First-principles data

formula & method & remark & result \\
\hline
As2Te3(201) (C2/m)/RbErO2(10-14) (R-3m) junction & r2SCAN+rVV10 & - & ideal work of separation 0.332 J/m^2; closest atomic contact across the interface 2.26 Å; interface dipole 1.38 eV \\
Pt(110) (Fm-3m)/Bi2SiO5(110) (Cmc21) interface & r2SCAN+rVV10 with HSE06 band edges & this method failed a lab check: a barrier's change between two metals on one substrate & n-type Schottky barrier height 1.74 eV; p-type Schottky barrier height 2.00 eV \\